First-principles data

Calculations on SrNiF₆ [No. 166] (under an applied pressure of 12 GPa) with DFT-PBEsol yield a calculated min. direct gap of 1.415 eV.
With r2SCAN+rVV10, we obtain for MgCd₂SeTe₂ [No. 8] (under an applied pressure of 4 GPa) a calculated band gap of 1.73 eV.
Calculations on Ta₂Ti₂GeSi [No. 99] with DFT-r2SCAN yield a 300 K lattice-scattering resistivity in the basal plane of 14.84 micro-ohm cm, a phonon resistivity ρph parallel to c at T = 300 K of 46.06 micro-ohm cm, a λep of 0.287 and an electron mean free path λ (300 K) of 7.448 nm.
Calculations on Ta2CrIr [P4/mmm] (-3.6% biaxial strain in the (001) plane, other dimensions held) with DFT-HSE06 yield a calculated band gap of 0.00 eV.
Calculations on Ca3Zn2Ga [P4/mmm] (-1% biaxial strain in the (100) plane) with DFT-r2SCAN yield a density of electronic states g(E) within roughly 0.2 eV on either side of the Fermi level of 0.479 states/eV per atom, a strain-induced change in total energy of 1.131 meV/atom and a ⟨σ∥⟩ (tension positive) of -0.661 GPa.
Calculations on NiAuIn [No. 74] (uniaxial strain ε = +3% along [010]) with MACE-MPA-0 (machine-learned potential) yield a strain-induced change in total energy of 3.122 meV/atom and a σ (uniaxial, tension positive) of 1.764 GPa.
With DFT-r2SCAN, we obtain for La₄Ru₄Si₃Ge [No. 107] a density of electronic states g(E) within roughly 0.4 eV on either side of the Fermi level of 0.655 states/eV per atom, a largest normal-mode wavenumber at the simulation cell's Brillouin-zone center of 353.1 1/cm and a mixing energy relative to LaRuGe and LaRuSi in the P4/nmm structure of 0.352 meV/atom.
With DFT-r2SCAN, we obtain for Be₂Hg₂Se₃S [No. 6] a calculated band gap of 0.94 eV.